r2SCAN run on Te₃Se [Im3̄m] (remark: doubtful: the cell and its end members may not have kept one structure) finished: energy of mixing from Te and Se in the Pm-3m structure = 9.201 meV/atom